sulvanite-type copper vanadium telluride, temperature: 300, mass of: V, mass: 180.9 by Boltzmann equation in r²SCAN, with V's mass set to 180.9 → average lattice thermal conductivity at 300 K (BTE, r2SCAN) with the atomic mass of one element changed 5.80 W/m-K, phonon thermal conductivity κph in the highest-κ direction at 300 K, from the Boltzmann equation with r2SCAN and a modified mass for one element 5.80 W/m-K, r2SCAN BTE phonon thermal conductivity κph in the direction of poorest heat conduction at 300 K, with one element assigned a different mass 5.80 W/m-K, ratio of κph along the most conductive direction to that along the least conductive at 300 K with one element assigned a different mass (Boltzmann transport, r²SCAN meta-GGA) 1.00, direction-averaged κL at 300 K without isotope scattering (r2SCAN phonon BTE, modified atomic mass for one element) 5.87 W/m-K, average frequency-normalised phonon broadening at 300 K from Boltzmann transport in r2SCAN with a modified mass for one element 1.09 %
orthorhombic Sc3NiC4 (No. 71) by LDA → modulus of rigidity 138 GPa, elastic modulus (E) 338 GPa
LiCa7Lu2BiS4F16 (I4mm) by r²SCAN+rVV10 → theoretical density 4.68 g/cm³, energy relative to competing phases 31 meV per atom, E_coh 5.40 eV atom⁻¹
orthorhombic ZnBe3Se4 (No. 31) by r²SCAN+rVV10 → magnetic moment 0.00 Bohr magnetons per atom